Simulation summary

1. tetragonal CoPtPdNi5 (space group P4/mmm), -0.5% uniaxial strain parallel to [110]: GGA-PBEsol a-axis length 3.658 Å, c lattice constant 6.931 Å, theoretical density 11.71 g/cm^3, nearest-neighbor distance averaged over all atoms 2.467 Å, min. Ni–1NN distance 2.429 Å, first-shell Ni bond distance (max.) 2.614 Å
2. monoclinic Gd2Mn2O7 (space group C2/m), -1.2% uniaxial strain parallel to [100]: GGA-PBEsol a-axis length 7.061 Å, cell parameter along the b axis 9.102 Å, c lattice constant 5.038 Å, theoretical density 5.616 g/cm^3, nearest-neighbor distance averaged over all atoms 1.855 Å, min. Gd–1NN distance 2.262 Å
3. hexagonal AlB2 (space group P6/mmm): GGA-PBEsol a-axis length 3.001 Å, c lattice constant 3.257 Å, theoretical density 3.177 g/cm^3, nearest-neighbor distance averaged over all atoms 1.948 Å; vs expt.: a = 3.006, c = 3.247 Å (AlB2 type), density = 3.19 g/cm³ (hexagonal, X-ray)
4. hexagonal Hf2FeN (space group P63/mmc): GGA-PBEsol a-axis length 3.118 Å, c lattice constant 13.09 Å, theoretical density 12.87 g/cm^3, nearest-neighbor distance averaged over all atoms 2.347 Å
5. TiRuPt2Si5 (space group P3m1), -0.75% uniaxial strain along [0001]: r²SCAN a-axis length 4.015 Å, c lattice constant 10.23 Å, theoretical density 7.898 g/cm^3, nearest-neighbor distance averaged over all atoms 2.458 Å, min. Pt–1NN distance 2.478 Å, first-shell Pt bond distance (max.) 2.602 Å
6. orthorhombic Ca4Mn3Zn (space group Pmm2), under 3 GPa: r²SCAN a-axis length 3.842 Å, cell parameter along the b axis 4.558 Å, c lattice constant 11.51 Å, theoretical density 3.218 g/cm^3, nearest-neighbor distance averaged over all atoms 2.894 Å, min. Zn–1NN distance 2.653 Å
7. BaSrGeAs2 (space group P21): r²SCAN a-axis length 7.573 Å, cell parameter along the b axis 9.530 Å, c lattice constant 8.636 Å, theoretical density 4.960 g/cm^3, nearest-neighbor distance averaged over all atoms 2.717 Å, angle β between the conventional lattice vectors a and c 106.0 degrees
8. rhombohedral LiOsBr6 (space group R-3m), under 1 GPa: r²SCAN a-axis length 6.849 Å, c lattice constant 18.66 Å, theoretical density 4.446 g/cm^3, nearest-neighbor distance averaged over all atoms 2.619 Å
9. Pb5ZnSe6 (space group C2/m), +3% uniaxial strain along [001]: r²SCAN a-axis length 18.75 Å, cell parameter along the b axis 4.285 Å, c lattice constant 8.901 Å, theoretical density 7.629 g/cm^3, nearest-neighbor distance averaged over all atoms 2.804 Å, min. Zn–1NN distance 2.433 Å
10. ReWCr10 (space group P-1), +2% biaxial strain in the (001) plane: r²SCAN a-axis length 4.881 Å, cell parameter along the b axis 5.903 Å, c lattice constant 6.246 Å, theoretical density 9.952 g/cm^3, nearest-neighbor distance averaged over all atoms 2.476 Å, min. Re–1NN distance 2.536 Å
11. orthorhombic ScSnF5 (space group Immm): r²SCAN a-axis length 4.070 Å, cell parameter along the b axis 6.945 Å, c lattice constant 8.589 Å, theoretical density 3.538 g/cm^3, nearest-neighbor distance averaged over all atoms 2.058 Å
12. orthorhombic WMoS4 (space group Cmm2): r2SCAN+D3(BJ) a-axis length 3.178 Å, cell parameter along the b axis 12.53 Å, c lattice constant 5.484 Å, theoretical density 6.209 g/cm^3, nearest-neighbor distance averaged over all atoms 2.400 Å
13. InGa2P2Sb (space group Imm2), +0.5% biaxial strain in the (010) plane: r²SCAN a-axis length 4.099 Å, cell parameter along the b axis 12.38 Å, c lattice constant 5.847 Å, theoretical density 4.904 g/cm^3, nearest-neighbor distance averaged over all atoms 2.448 Å, min. Sb–1NN distance 2.640 Å
14. MgNiGaO4 (space group Imma), -0.5% biaxial strain in the (100) plane: r²SCAN a-axis length 5.853 Å, cell parameter along the b axis 5.875 Å, c lattice constant 7.983 Å, theoretical density 5.244 g/cm^3, nearest-neighbor distance averaged over all atoms 1.890 Å, min. Mg–1NN distance 2.021 Å
15. tetragonal Ti5MoCo4 (space group P4/mmm): r²SCAN a-axis length 3.031 Å, c lattice constant 14.66 Å, theoretical density 7.039 g/cm^3, nearest-neighbor distance averaged over all atoms 2.578 Å
16. cubic Mn4N (space group Pm-3m), -1.6% uniaxial strain parallel to [111]: GGA-PBEsol (remark: doubtful) a-axis length 3.681 Å, theoretical density 7.787 g/cm^3, nearest-neighbor distance averaged over all atoms 1.989 Å, min. Mn–1NN distance 1.840 Å, first-shell Mn bond distance (max.) 2.620 Å, strain averaged over the two transverse directions 0.448 %; vs expt.: unstrained Mn4N (Pm-3m): density = 6.789 g/cm³ (X-ray density); unstrained Mn4N (perovskite, Pm-3m): a = 3.871 Å (293 K)